Calculated properties

Within GGA-PBE, a neutral Ti vacancy in BaTiO3 (space group Pm) (30-atom cell) is found to have a maximum local spin moment of 0.415 μB.
Within SCAN, an ultrathin sheet of CrSBr (chromium sulfide bromide) (space group Pmmn) (N = 2 layers) is found to have a maximum local spin moment of 2.984 μB.
the AgCrTe₂ (112̄0) surface (space group P3̄m1) (t_film = 8.3 Å) was studied in HSE06 hybrid DFT, where its maximum local spin moment equals 3.643 μB.
Within SCAN, CsTiBr3 (space group P63/mmc) is found to have a maximum local spin moment of 1.581 μB.
Beryllium-site boron in SiS2-type beryllium iodide (B doping level: 25%) was studied in r²SCAN+D3(BJ), where its maximum local spin moment equals 0.130 μB.
An ultrathin sheet of MnBi₂Se₂Te₂ (space group R3̄m) (N = 2 layers) was studied in PBE+D3(BJ), where its maximum local spin moment equals 4.149 μB.
Within r2SCAN meta-GGA, a neutral Sb vacancy in K2Sb2ZrS6 (space group P-3) (33-atom cell) is found to have a maximum local spin moment of 0.040 μB.
Within GGA-PBEsol, the Cs₂TiPCl (112̄0) surface (space group P6̄m2) (t_film = 4.3 Å) is found to have a maximum local spin moment of 1.278 μB.
Within GGA-PBE, TiNbO₄ (space group I4̄m2) is found to have a maximum local spin moment of 0.472 μB.
CaCrF₄ (space group I4/mcm) was studied in DFT-LDA, where its maximum local spin moment equals 3.982 μB.
Oxygen-site nitrogen (site 1 of 6) in MgZn₅O₆ (space group P3m1) (on 1 of 24 sublattice sites) was studied in GGA-PBE (remark: doubtful), where its maximum local spin moment equals 0.436 μB.
W substituting for Cr in Rb3Cr2Cl9 (space group P63/mmc) (1 in 4) was studied in HSE06 hybrid DFT, where its maximum local spin moment equals 2.946 μB.